DFT results

[rev-vdW-DF2 on r2SCAN+rVV10 geometries] porous low-k organosilicate glass (SiCOH) with two methyl groups per three Si atoms (simulated as Si27C18O45H54), one CO2 molecule, bottleneck of one cell, d(center–nearest atom) = 2.68 Å in the unperturbed host, guest–host d_min = 2.72 Å for C···H (remark: not checked against measurements; the glass is a bond-switching model; a lower path may be missing): barrier to permeation (highest point of the easiest path through the glass, relative to the free gas) = -0.19 eV, barrier to diffusion (highest point of the easiest path through the glass, relative to the lowest site) = 0.23 eV
[PBE0-D3(BJ) on r2SCAN+rVV10 geometries] densified a-SiO2, one CO molecule, at one supercell's bottleneck, ringed by 9 Si and 9 O atoms and centred 2.12 Å from the nearest atom of the empty host, with a closest C–O contact of 2.38 Å (remark: not checked against measurements; the glass is a bond-switching model): barrier to permeation (highest point of the easiest path through the glass, relative to the free gas) = 2.04 eV, barrier to diffusion (highest point of the easiest path through the glass, relative to the lowest site) = 1.98 eV